DFT results

- Ba3CaSb2O9 in No. 164: DFT-r2SCAN m_n* parallel to the (001) plane 0.28 m₀, electron effective mass m_e* along the c direction 0.49 m₀